DFT results

At the DFT-HSE06 level, Ag2SnF6 [P4_2/mnm] shows a computed band gap of 3.24 eV.
According to r²SCAN+rVV10, C20H22Br2I2N8O4S2 [P-1] has a computed band gap of 2.46 eV.
At the DFT-r2SCAN level, CaIn4Ga2 [P4/nbm] shows a computed band gap of 0.00 eV.
At the r²SCAN+rVV10 level, Pt2RhTe6 [P-31m] shows a computed band gap of 0.00 eV.
At the DFT-HSE06 level, Cs5AcO4 [C2/m] shows a computed band gap of 2.23 eV.
According to DFT-HSE06, KMg2AlF8 [C2/m] has a computed band gap of 8.84 eV.
At the DFT-HSE06 level, CsLaMgTe3 [Cmcm] shows a computed band gap of 2.51 eV.
At the DFT-HSE06 level, Na3Rh2VSe6 [C2/m] shows a computed band gap of 1.55 eV.
At the DFT-HSE06 level, Np3AmO8 [R-3m] shows a computed band gap of 0.00 eV.
At the DFT-HSE06 level, CsK2(CO3)2 [C2/m] shows a computed band gap of 0.00 eV.
At the DFT-r2SCAN level, Ti2CoCu [Fm-3m] shows a computed band gap of 0.00 eV.
At the DFT-HSE06 level, Na4Sr3P4 [Immm] shows a computed band gap of 0.83 eV.
At the DFT-HSE06 level, BaWO2F4 [P2/c] shows a computed band gap of 5.87 eV.
At the DFT-r2SCAN level, Ir2MnGa [P4/mmm] shows a computed band gap of 0.00 eV.
According to DFT-HSE06, AgCdAlTe3 [Cm] has a computed band gap of 1.33 eV.
According to DFT-r2SCAN, Rh2PdSn2 [P4/mbm] has a computed band gap of 0.00 eV.